Calculated properties

compound; space group; system; method; remark; result
GaP; F-43m, #216; knocked-on gallium atom, 144-atom simulation box at 0 K, one trajectory at recoil energy 17.2 eV, 4 bonded P neighbours, knock-on along [-1 -0.72 0.65] at 11° to the direction towards one of them, P atom 2.3 Å forward along the recoil axis and 0.5 Å off it; r²SCAN molecular dynamics; -; recoil atom displacement after 650.77 fs 0.56 Å
SiO2; -; knocked-on silicon atom, α-quartz type, 4-fold O coordination, 180 atoms per supercell, 0 K, a single 35.7 eV knock-on event about 3° off [11-20], at 56° to the vector to a bonded atom, aimed 0.3 Å wide of the Si atom 4.9 Å downrange; r²SCAN molecular dynamics; -; recoil atom displacement after 415.09 fs 1.26 Å
HfO2; -; knocked-on oxygen atom, monoclinic baddeleyite, a < b < c, β = 99°, 3-fold coordinated by Hf, 192-atom cell at 0 K, recoil about 3° off [-100] and 59° from the nearest bond direction, path passing 1.0 Å from the Hf atom 3.4 Å ahead, single trajectory at 42.8 eV recoil energy; r²SCAN molecular dynamics; the pseudopotentials are a few % off in the closest collision; "recoil atom displacement after 2.48 fs 0.56 Å; recoil atom displacement after 3.98 fs 0.88 Å; recoil atom displacement after 5.53 fs 1.20 Å; recoil atom displacement after 8.27 fs 1.73 Å; recoil atom displacement after 12.55 fs 2.40 Å; recoil atom displacement after 18.43 fs 2.44 Å"
AlF3; -; knocked-on fluorine atom, 176-atom α-AlF3 supercell at 0 K, 2-fold Al-coordinated recoil atom, v ∥ [0.86 0.14 -1 0.32], 29° to the nearest bond, b = 0.9 Å for the Al atom 1.6 Å ahead, one trajectory, T_recoil = 29.7 eV; r²SCAN molecular dynamics; -; "recoil atom displacement after 3.24 fs 0.55 Å; recoil atom displacement after 4.55 fs 0.75 Å; recoil atom displacement after 5.93 fs 0.94 Å; recoil atom displacement after 9.13 fs 1.27 Å; recoil atom displacement after 14.03 fs 1.66 Å; recoil atom displacement after 20.87 fs 2.14 Å"